Calculated properties

K2SrH2Br2 (P4/mmm), at 4 GPa by PET-OMAD-S+D3(BJ) (machine-learned potential) → V/N 24 A^3/atom
TaVN2 (P4/mmm, #123), on the lattice of TaNbN2 by WC (remark: doubtful) → mean density of states in a window of roughly ±0.2 eV centred on E_F 0.805 states/eV per atom
W3Mo5 (C2/m) by PBEsol → mean density of states in a window of roughly ±0.2 eV centred on E_F 0.523 states/eV per atom
Ni2Cu5 (C2/m, #12), +1.2% biaxial strain in the (001) plane by PBEsol → a-axis lattice constant 8.373 angstrom, lattice parameter b 2.526 angstrom, unit-cell parameter c 7.366 angstrom, density ρ 9.309 g/cc, avg. NN distance r_NN 2.478 angstrom, minimum distance from Cu to its nearest neighbors 2.477 angstrom
SnSi2Ge3 (P3m1, #156), +3% biaxial strain in the (0001) plane by PBEsol → V/N 25 A^3/atom
SiC (P3m1), -1.2% biaxial strain in the (10-10) plane by HSE06@PBE → calculated lowest direct bandgap 3.882 eV; vs experimental value: unstrained SiC (cubic, F-43m): smallest direct gap = 6.0 eV (300 K)
hexagonal ZnSe by PET-OMat-S (machine-learned potential) → formation enthalpy -0.7 eV/atom; vs experimental value: ZnSe (F-43m): formation enthalpy = -163 kJ/mol (298 K)
HfZrTi2Ge4Si4 (C222, #21), +0.75% uniaxial strain along [010] by PBEsol → calculated band-gap energy 0.0 eV
FeCoPt (Imm2) by LAK → calculated band-gap energy 0.0 eV
Al8As7Sb (Pm, #6), +2.4% uniaxial strain along [010] by LDA → electron band mass 0.15 m0
BaSrHf2O6 (P4/mmm, #123), +2.25% shear strain between [001] and [110] by r2SCAN → avg. NN distance r_NN 2.226 angstrom, minimum distance from O to its nearest neighbors 2.040 angstrom, largest O–ligand distance in the first coordination shell 2.095 angstrom
NbW3CN3 (P3m1, #156) by PET-OMat-S (machine-learned potential) → K_0 344 GPa